Simulation summary

When a Sb atom occupying a Ca lattice site (SbCa) in orthorhombic CaCu3O4 (No. 65) (1 in every 4 substituted) is calculated with r2SCAN meta-GGA, the energy of substitution is 5.35 eV. When I substituting for Br (site 1 of 2) in Tl2PdFBr3 (Amm2) (1 in 12) is calculated with DFT-LDA (remark: doubtful: it includes the strain energy of another functional's geometry), the energy of substitution is 0.35 eV. We ran r2SCAN meta-GGA on a Pb atom occupying an Al lattice site (PbAl) in tetragonal ScTiCu4GaAl (No. 123) (1 in every 4 substituted) and found that its energy of substitution is 1.84 eV. We ran SevenNet-0 (machine-learned potential) on a Ga atom occupying a Zn lattice site (GaZn) in monoclinic Zn2HfO4 (No. 12) (1 in every 10 substituted) and found that its energy of substitution is 0.11 eV. When a Se atom occupying a Te lattice site (SeTe) (site 7 of 7) in monoclinic MgHg6Te7 (No. 8) (1 in every 21 substituted) is calculated with vdW-DF3-opt1, the energy of substitution is -0.08 eV. We ran DFT (PBEsol) on a Ni atom occupying a Si lattice site (NiSi) in β-Lu2Si2O7 (1 in every 6 substituted) and found that its energy of substitution is 9.03 eV. When an I atom occupying a S lattice site (IS) in trigonal TaSnSSe3 (No. 156) (1 in every 4 substituted) is calculated with PET-OMAD-S (machine-learned potential) (remark: doubtful: it includes the strain energy of another functional's geometry), the energy of substitution is -0.02 eV. We ran DFT-LDA on a Ge atom occupying an In lattice site (GeIn) (site 2 of 4) in rhombohedral HgIn4P4S (No. 160) (1 in every 16 substituted) (remark: doubtful: it includes the strain energy of another functional's geometry) and found that its energy of substitution is 0.95 eV. We ran optPBE-vdW on a vanadium atom occupying a Ga lattice site in MAX-phase Ti2GaC (1 in every 8 substituted) (remark: doubtful: it includes the strain energy of another functional's geometry) and found that its energy of substitution is 2.23 eV. When Sb substituting for Se (site 2 of 3) in Sn2GeS3Se3 (P3m1) (1 in 12) is calculated with HSE06+D3(BJ), the energy of substitution is 1.65 eV. We ran PET-OMAD-S (machine-learned potential) on an Au atom occupying a Cu lattice site (AuCu) (next to 6 Ag and 6 Cu) in rhombohedral Ag2Cu7 (No. 148) (1 in every 28 substituted) and found that its energy of substitution is 0.00 eV. We ran PET-MAD-S 1.6 (machine-learned potential) on a Si atom occupying a Ga lattice site (SiGa) (7-fold site) in triclinic Ca3Ni3Ga8 (No. 2) (1 in every 16 substituted) and found that its energy of substitution is 0.10 eV.